Computed values

At the DFT (r2SCAN) level, IrPd4Al5 in P4/mmm shows an occupation n_5d per Ir atom of 8.2, a centre of gravity of the occupied Ir 5d states with respect to the Fermi energy of -3.79 eV, an occupation n_4d per Pd atom of 9.4, a centre of gravity of the occupied Pd 4d states with respect to the Fermi energy of -4.18 eV, an occupation n_3p per Al atom of 2.2 and a centre of gravity of the occupied Al 3p states with respect to the Fermi energy of -4.59 eV.
At the DFT (r2SCAN) level, Al4Ga3AuLa2 in P-4m2 shows a volume-normalized absorption cross section of a small nanosphere in water (400–700 nm) of 12 μm²/μm³ and a volume-normalized absorption cross section of a small nanosphere in water (700–1350 nm) of 3.8 μm²/μm³.